Simulation summary

| crystal | space group | case | functional | remark | result | experiment |
|---|---|---|---|---|---|---|
| thermal atomic layer deposition of RhSi on Si-terminated MnP-type RhSi(011) (b < a < c) using Rh(acac)3 followed by SiH2Cl2 | - | doses: 10 Pa for 2 s then 100 Pa for 10 s, with 5 s purges, acac: acetylacetonate | a mean-field microkinetic model on rev-vdW-DF2 (worse than guessing on published processes) | this model missed its lab check; growth from the precursor alone may be false; the model has no sink for the precursor's carbon, so any that stays limits growth; some by-products' volatility is assumed; self-limited growth, with solid SiO2 favoured | net Rh growth per cycle (300 °C) 0.34 atoms/nm²; net Si growth per cycle (300 °C) 0.35 atoms/nm² | - |
| gaseous Sn(O)Me2 | - | name: dimethyloxotin | binary-encounter-Bethe (BEB) theory on Hartree-Fock orbitals with an ωB97M-V threshold | not checked against measurements | peak total electron-impact ionization cross section 11.9 Å²; electron energy at the peak of the ionization cross section 72 eV | - |
| hexagonal Ru | #194 | isolated 0.7 nm thick (10-10) slab, 6 atomic layers, both faces Ru-terminated and cut 0.78 Å above the next layer | PBEsol on rescaled r2SCAN geometries | functionals differ widely on its moments | largest atomic magnetic moment 0.00 μB | - |
| reaction CH3N(a) → CH2N(a) + H(a) on PtSi(011), Si termination, b < a < c axis convention | - | - | harmonic transition-state theory on r2SCAN+rVV10//rev-vdW-DF2 | the same calculation in rev-vdW-DF2 missed its lab check on barriers | log10 of the backward rate constant in s⁻¹ (300 °C, per site at unit coverages) 3.9 | - |
| reaction Al(C2H5)3* + ScCl3* → Al(C2H5)3Cl* + ScCl2* on the Al/Sc-terminated Al3Sc(111) surface | - | - | rev-vdW-DF2 | this method puts whole depositions too far uphill | reaction energy (each species adsorbed separately) 1.12 eV | - |
| hexagonal Ti5Si3(10-10) slab | #193 | outer planes as cut: Si2/Ti2/Ti2/Ti2Si2 at depths of 0.0/0.4/0.9/2.5 Å | optB88-vdW//rev-vdW-DF2 | not checked against measurements | work function 4.76 eV | Ti5Si3 (P63/mcm): work function 3.71 eV |
| clean (110) facet of W | - | tetrakis(tert-butoxo)hafnium adsorbed on a full inhibitor layer of acetic acid (bound by AcOH → C2H3O2* + ½ H2; 7.4 per nm²), less one molecule per cell,, 1.48 nm² cell | optB88-vdW//r2SCAN+rVV10 | not checked against measurements | molecular adsorption energy (negative if bound) -0.89 eV | - |
| hydroxylated monoclinic HfO2 (-111) facet with 2.3 terminal OH and 2.3 μ-OH groups per nm² | - | surface O atom (bonded to 2 H and Hf; donating an H bond to F; 0.2 Å above the adsorbate-free surface's top heavy atom) beside intact adsorbed hexafluorobutadiene, coverage 0.76 per nm² | HSE06 ΔSCF on r2SCAN+rVV10 geometries | its lab check passed, but had no case like this; a bond of the surface opens | core-level O 1s binding energy (from the vacuum level of the adsorbate-free surface, calibrated to one measured line) 539.13 eV; core-level O 1s binding-energy shift (relative to the substrate's own line) 3.93 eV | - |